Simulation summary

compound, symmetry, case, method, remark, result, expt.
In3Ga3SeTe5, Cm, -, LDA, -, hole mass (harmonic mean over directions) 0.323 m_e, -
NbI5, P21/c, "S atom occupying an I lattice site (site 2 of 5), substitution level 1/20", rev-vdW-DF2, -, calculated widest gap near the Fermi level 0.468 eV; calculated gap between filled and empty levels 0.000 eV, undoped NbI5 (phase not stated): band gap = 1.0 eV
Ba5ZnIn2, Pbam, "(010) surface plane, 21.2 Å thick layer", r2SCAN, -, work function 2.1 eV, -
Mg2Zr2Ti, I4/mmm, "neutral Zr self-interstitial, supercell size: 65 atoms", HSE12s, -, density of states within about 0.4 eV of the Fermi level 0.579 states/eV per atom, -
Ca3SnPb2Hg3O6Cl6, Cm, -, PBEsol, -, mean electronic relative permittivity 4.739; long-wavelength refractive index (mean over directions) 2.177, -
BaSrSi, Pnma, "(100) surface, 12.6 Å film", LDA, -, electron affinity 0.6 eV, -
Mn4InCo7Si4, Fd-3m, large pair separation, mBEEF, -, density of states within about 0.4 eV of the Fermi level 0.280 states/eV per atom; spin polarisation near the Fermi level 40.15 %; net spin moment of the cell 43.74 μB; largest spin moment on one atom 3.494 μB, -
fcc Zr, -, "(110) surface plane, 7.9 Å thick layer", HISS, -, calculated band gap 0.0 eV, "bulk Zr (phase not stated): band gap = 0 eV (a metal, no gap)"
MnFeAlB2, C2/m, -, PBEsol+SOC, -, calculated band gap 0.0 eV, -
Ga3Al5As8, Pm, "neutral vacant As site (site 3 of 8), supercell size: 32 atoms", HSE06, -, calculated widest gap near the Fermi level 0.915 eV; calculated gap between filled and empty levels 0.000 eV, -
NbAu2, P6/mmm, "Ge atom occupying an Au lattice site, substitution level 1/18", HSE06, -, substitution energy 0.8 eV, -
Hg2SeTe, I-42d, "(110) surface plane, 9.0 Å thick layer", HSEsol, -, calculated band gap 1.3 eV, -
Li3PTe2Se2, Pc, -, LDA, doubtful: it includes the strain energy of another functional's geometry, energy of mixing from Li3PSe4 and Li3PTe4 in the Pmn21 structure 5.779 meV/atom, -
cubic CaF2, -, "(311) surface plane, 9.8 Å thick layer", HSE06, -, calculated band gap 7.7 eV, bulk CaF2 (Fm-3m): band gap = 12.6 eV
MnCu4In, P63mc, "(10-10) surface plane, 12.7 Å thick layer", HSE12, doubtful: the result may have an error that comes from the set-up or the analysis, largest spin moment on one atom 4.545 μB, -
Pt5S2Se6Te2, P1, -, HSEsol, -, density of states within about 0.4 eV of the Fermi level 0.169 states/eV per atom, -
Cr5Ir4, I4/mmm, -, MACE-MPA-0 (machine-learned potential), -, elastic constant C44 145.8 GPa; highest zone-centre vibration of the computed cell 196.0 cm⁻¹; Poisson's ratio (Hill average) 0.242; longitudinal speed of sound in a polycrystal 5.013 km/s; transverse speed of sound in a polycrystal 2.924 km/s; elastic Debye temperature 408.6 K, -
InAl3As2Sb2, R3m, "neutral Sb-on-Al antisite (next to 1 As and 3 Sb), supercell size: 32 atoms", LDA, -, calculated gap between filled and empty levels 0.000 eV, -
Sr2In3Bi2, C2/m, "(100) surface, 11.2 Å film", HSE12+SOC, doubtful: it includes the strain energy of another functional's geometry, surface energy 0.3 J/m2, -
WIr2Al, P4/mmm, -, r2SCAN, -, density of states within about 0.4 eV of the Fermi level 0.262 states/eV per atom; shear modulus (Hill average) 185.0 GPa; Young's modulus (Hill average) 460.7 GPa; elastic constant C11 610.3 GPa; elastic constant C12 126.7 GPa; elastic constant C13 195.6 GPa, -
A15 Mo3Ir, -, "Hf atom occupying a Mo lattice site, substitution level 1/24", r2SCAN, -, substitution energy -0.7 eV, -
Pd3ZnIn2, P4/mmm, "(101) surface plane, 6.0 Å thick layer", PBEsol, -, work function 4.3 eV, -
Ca3N2, P-3m1, "(10-11) surface plane, 8.9 Å thick layer", SevenNet-l3i5+D3(BJ) (machine-learned potential), -, surface energy 0.9 J/m2, -
SnPt3S4Se4, Cm, -, TASK, -, electron effective mass 0.43 m_e, -
WSTe, -, "neutral vacant Te site in a sheet, 48-atom supercell, referenced to the pure elements", LDA, doubtful: it includes the strain energy of another functional's geometry, formation energy 1.7 eV, -
K2B2Se7, P-1, "neutral Se-on-B antisite, 44-atom cell", r2SCAN, -, net spin moment of the cell 1 μB; largest spin moment on one atom 0.298 μB, -
Ba3CaRh2O9, P-3m1, "C atom occupying an O lattice site (next to 1 Rh), substitution level 1/18", HSE06, "doubtful: the cells may be in different spin or electronic states, so their differences needn't come from the stated change", substitution energy 4.4 eV, -
BaInTaO5, -, "(110)-oriented film, ca. 11 Å thick, in the ordered crystal's own setting", HISS, -, ionization potential 7.0 eV, -
InGaS2Se, Cm, -, PBEsol, -, lowest optical phonon at the zone centre (negative if imaginary) 29.02 cm⁻¹, -
LaBrI2, Cmcm, "sheet, 2 layers", LDA, -, ionization potential 6.4 eV, -
Si4Ge3Sn, Amm2, "neutral vacant Si site (next to 4 Si), 32-atom supercell, referenced to the pure elements", optB86b-vdW, doubtful: it includes the strain energy of another functional's geometry, formation energy 0.6 eV, -
BaSr3Pd4Te4, C2, -, r2SCAN, -, volume 28 Å³/atom, -